r2SCAN + spin-orbit coupling gives pyrite-type PdAs$_2$ (remark: The undoped crystal's own electrons and holes change the coefficient by 10 μV/K or more up to 10²¹ per cm³ at 300 K, up to 10²¹ at 600 K and up to 10²¹ at 900 K, and the second set's often at heavier doping and lower temperature too. Those values hang on the overlap, and on giving electrons and holes the same relaxation time. r2SCAN can close a real gap. HSE06 gives these bands no gap) a 300 K conductivity-to-relaxation-time ratio (undoped) of 78 ×10¹⁸ per Ω m s, a 600 K conductivity-to-relaxation-time ratio (undoped) of 86 ×10¹⁸ per Ω m s and a 900 K conductivity-to-relaxation-time ratio (undoped) of 99 ×10¹⁸ per Ω m s.